Simulation summary

With r2SCAN meta-GGA, we obtain for trigonal AlBeCaSiSb (#156) a formation energy per atom of -0.4 eV per atom. Calculations on rhombohedral AlBe3AgO5 (#160) with r2SCAN meta-GGA yield an average volume per atom of 8 A^3/atom. Calculations on hexagonal ReB (#194) with r2SCAN meta-GGA yield a formation energy per atom of -0.2 eV per atom. Calculations on rhombohedral SnCoFeNb2Sb (#160) with r²SCAN+rVV10 yield a formation energy per atom of -0.3 eV per atom. Calculations on Na2BaO (P4/nmm) with r2SCAN meta-GGA yield a formation energy per atom of -1.3 eV per atom. Calculations on AlCrO2(OH)2 (Pm) with r²SCAN+U yield a min ω_opt(Γ) of 254 cm-1. With HSE06 hybrid DFT, we obtain for rhombohedral BiAsTeSeS (#160) a computed smallest direct band-gap energy Eg,dir of 0.57 eV. With r²SCAN, for the best-conducting or the mean polarisation, we obtain for HfTi5N6 (C2/m) a lowest plasmon energy ħω_p (highest-conductivity or averaged polarization) of 2.77 eV. With r²SCAN+rVV10, we obtain for the (111) facet of orthorhombic CdTe2 (#58) a γ_surf of 0.4 J/m2. Calculations on orthorhombic Na2S3 (#62) with r²SCAN+rVV10 yield a formation energy per atom of -0.8 eV per atom. Experimentally, Na2S3 (phase not stated) has a formation enthalpy of -103.4 kcal/mol, or -0.8968 eV/atom (298 K). With r2SCAN meta-GGA, we obtain for the (01-15) surface of Ta3N (R-3c) a WF of 3.8 eV. Calculations on orthorhombic PdSc3 (#63) with r2SCAN meta-GGA yield a density of 4.57 g cm⁻³, a cohesive energy per atom of 4.50 eV per atom and an electronic density of states at the Fermi level N(EF) of 0.849 per eV per atom. Calculations on Mo2AsTe4 (P-3m1) (temperature: 300) with HSE06+D3 (remark: k-mesh untested) yield a lattice contribution to the thermal conductivity at 300 K, maximum over all directions (Boltzmann transport, HSE06) of 24.75 W m⁻¹ K⁻¹, a mean lattice contribution to the thermal conductivity at 300 K with all elements monoisotopic (Boltzmann equation, HSE06) of 18.33 W m⁻¹ K⁻¹, a phonon thermal conductivity along a at 300 K from the BTE with HSE06 force constants of 24.75 W m⁻¹ K⁻¹, a HSE06 phonon thermal conductivity in the b direction at 300 K from Boltzmann transport theory of 24.75 W m⁻¹ K⁻¹ and a c-axis lattice thermal conductivity at 300 K from the Boltzmann transport equation with HSE06 of 1.92 W m⁻¹ K⁻¹. With r2SCAN meta-GGA, we obtain for trigonal SnTi2Al2GeSiO13 (#143) a net magnetization of 0.0 μB per atom. With ensemble Monte Carlo (on r²SCAN's valleys corrected by HSE06), we obtain for tetragonal AlZnHgCuTe4 (#82) (bands: hse06, direction: fastest, kelvin: 300, field: 100, length: 50) a mean electron velocity over the first 50 nm of travel (E = 100 kV/cm) of 3.22 10⁷ cm/s and an electron mobility parallel to the electric field (Monte Carlo) of 1700 cm²/Vs. With r2SCAN meta-GGA, we obtain for InNb4O5F (P4/mmm) an rms electron velocity at the Fermi level of 4.32 10⁵ m/s.